Computed values

Calculations on Ga substituting for Tl in K2TlInO4 [P2/m] (1 in 6) with DFT-PBEsol yield a calculated largest energy gap near the Fermi level of 1.407 eV and a calculated energy of the lowest unoccupied state relative to the highest occupied state of 1.407 eV.
Calculations on a neutral Li interstitial defect in CaSb$_2$O$_4$ [C2/m] (periodic cell with 28 atoms) with GW (G0W0 from r2SCAN) yield a calculated largest energy gap near the Fermi level of 2.334 eV and a calculated energy of the lowest unoccupied state relative to the highest occupied state of 1.279 eV.
Calculations on a Pt-on-In substitution in wolframite InTaO$_4$ (Pt doping level: 25%) with hybrid DFT (HSE06) yield a calculated largest energy gap near the Fermi level of 1.521 eV, a calculated energy of the lowest unoccupied state relative to the highest occupied state of 1.521 eV, a total spin magnetic moment of the cell of 1 Bohr magnetons and a largest local spin magnetic moment μ$_{spin}$ of 0.597 Bohr magnetons.
Calculations on KAgCdSe$_2$ [P-1] with DFT-PBEsol yield a calculated largest energy gap near the Fermi level of 1.509 eV and a calculated energy of the lowest unoccupied state relative to the highest occupied state of 1.509 eV.